Computed values

With r2SCAN, we obtain for Sc3Co2Zn in P4/mmm a magnetization M of 0.00 μ_B/atom.
With r2SCAN, we obtain for Co5PdSe8 in F-43m a magnetization M of 0.08 μ_B/atom.
Calculations on vanadium digermanide in Fddd with r2SCAN yield a magnetization M of 0.26 μ_B/atom.
With r2SCAN+U, we obtain for Rb2NaPuOF5 in I4mm a magnetization M of 0.40 μ_B/atom.
With r2SCAN, we obtain for NbCoGa in R3m a magnetization M of 0.00 μ_B/atom.
Calculations on Na2Cr2AsS6 in C2/m with r2SCAN yield a magnetization M of 0.45 μ_B/atom.
With r2SCAN, we obtain for Sc3ZnIn2 in P4/mmm a magnetization M of 0.00 μ_B/atom.
With r2SCAN, we obtain for Nb6FeCu in I4/mmm a magnetization M of 0.00 μ_B/atom.